compound & space group & theory & formation energy per atom [eV per atom] & experimental value \\
\hline
Sr2SnBi4 & I4/mmm & r2SCAN+rVV10 & -0.53 & - \\
Li-Gd-Ni-Sn compound LiGdNiSn & F-43m & DFT (r2SCAN) & -0.57 & - \\
ZrNbIn2 & P4/mmm & DFT (r2SCAN) & -0.24 & - \\
Ba2ZnSn2 & C2/m & DFT (r2SCAN) & -0.67 & - \\
potassium uranium zirconium sulfide K4U3ZrS8 & R-3m & r2SCAN+rVV10 & -1.76 & - \\
silver copper selenide AgCuSe4 & P2/c & DFT (r2SCAN) & -0.09 & - \\
gadolinium copper tin selenide GdCuSnSe3 & Cmcm & DFT (r2SCAN) & -1.05 & - \\
thallium strontium telluride Tl2SrTe2 & R-3m & r2SCAN+rVV10 & -0.99 & - \\
HfZr2Ni2Rh2As4 & Pm & DFT (r2SCAN) & -0.88 & - \\
cerium americium zirconium oxide CeAmZr2O7 & Imma & r2SCAN+U & -3.76 & - \\
Fe4Sb12Te & Im-3 & DFT (r2SCAN) & 0.10 & - \\
Cs2Cr2O7 & C2/c & DFT (r2SCAN) & -2.05 & Cs2Cr2O7 (phase not stated): formation enthalpy = -499.24 kcal/mol (298 K) \\
RbMnPaSe3 & Cmcm & r2SCAN+rVV10 & -1.39 & - \\
Mn(CO3)(SO4) & P2_1/m & r2SCAN+U+rVV10 & -1.44 & - \\
C14H14N2O6Sn & C2/c & r2SCAN+rVV10 & -0.38 & - \\
manganese molybdenum sulfide MnMoS4 & P-6m2 & r2SCAN+rVV10 & -0.81 & - \\